First-principles data

Calculations on tetragonal (P42/nmc) Hf<sub>0.5</sub>Zr<sub>0.5</sub>O<sub>2</sub> doped with Si on 6.25% of the cation sites, plus uncompensated vacancies on 3.12% of the O sites (fully relaxed, single Hf<sub>15</sub>Zr<sub>15</sub>Si<sub>2</sub>O<sub>62</sub> SQS) with PBEsol (remark: the same calculation in r2SCAN+rVV10 missed its lab check; the polar phase is strongly distorted; the tetragonal cell is distorted, and is tetragonal only on average) yield a relative energy with respect to the ferroelectric Pca2_1 phase of -2.1 meV per formula unit.